First-principles data

compound	case	method	remark	computed band gap (counting any defect levels) [eV]
Hf0.5Zr0.5O2 with the monoclinic P21/c structure, Ca acceptors on 9.38% of the cation sublattice, O-site vacancies (4.69%) providing charge compensation	zero external stress, random alloy modelled by one Zr15Hf14Ca3O61 SQS	DFT-HSE06	not checked against measurements	5.30